Simulation summary

## TiNiCo6 (Fm-3m)
PBEsol+SOC results
remark: doubtful: it includes the strain energy of another functional's geometry
ΔE_mix vs. Pm-3m TiCo3 and Pm-3m NiCo3: 61.71 meV atom⁻¹